First-principles data

Task: estimate the r2SCAN+rVV10 result for a neutral barium vacancy (VBa) (9-fold site) in Ti₄Ba₃O₉ in R-3m (32 atoms per supercell, pure elements as reference).
Answer: E_f 1.84 eV

Q: What does r2SCAN+rVV10 give for a neutral boron vacancy (VB) in FeNb₂B₂ in P4/mbm (30 atoms per supercell, pure elements as reference)?
A: The E_f is 3.03 eV.

Task: estimate the MACE-MPA-0 (machine-learned potential) result for a neutral Al-on-Cu antisite (site 1 of 5) in Ca2Cu7Al3 in P2/m (24-atom cell, from the pure elements).
Answer: E_f -0.38 eV

Q: What does r2SCAN+SOC give for a neutral indium vacancy (VIn) in Sn₂InAg₇Au₂ in P3m1 (48 atoms per supercell, pure elements as reference) (remark: doubtful: it includes the strain energy of another functional's geometry)?
A: The E_f is 0.07 eV.

Q: What does PBEsol give for a neutral interstitial hydrogen atom (Hᵢ) in Pd₃Rh in Pm-3m (supercell of 32 atoms, under palladium-rich conditions)?
A: The E_f is -0.18 eV.

Q: What does HSE06 give for neutral antisite sulfur on the arsenic sublattice (SAs) in ScAsS in P4/nmm (48 atoms per supercell, pure elements as reference) (remark: doubtful: it includes the strain energy of another functional's geometry)?
A: The E_f is 0.06 eV.

Task: estimate the MACE-MPA-0 (machine-learned potential) result for neutral antisite zirconium on the palladium sublattice (ZrPd) (8-fold site) in Pd₄ZrMg₃ in P4/mmm (32 atoms per supercell, pure elements as reference).
Answer: E_f 2.80 eV

Task: estimate the HSE06 result for a neutral Bi vacancy in a sheet of Bi2S2Se (35-atom cell, from the pure elements) (remark: doubtful: it includes the strain energy of another functional's geometry).
Answer: E_f 4.63 eV

Task: estimate the PET-OMat-S (machine-learned potential) result for a neutral Mg-on-Al antisite in Ca3Mg2Al in P2/m (48-atom cell, from the pure elements).
Answer: E_f 0.30 eV

Q: What does r2SCAN+D3(BJ) give for a neutral interstitial hydrogen atom (Hᵢ) in PtHf₃Se₈ in C2/m (36 atoms per supercell, pure elements as reference)?
A: The E_f is 0.83 eV.

Task: estimate the PBEsol result for a neutral titanium vacancy (VTi) in TiHfGe in P31m (27 atoms per supercell, pure elements as reference).
Answer: E_f 2.84 eV

Q: What does r2SCAN give for a neutral Ir vacancy in HfIr2Zn in Fm-3m (32-atom cell, from the pure elements)?
A: The E_f is 1.79 eV.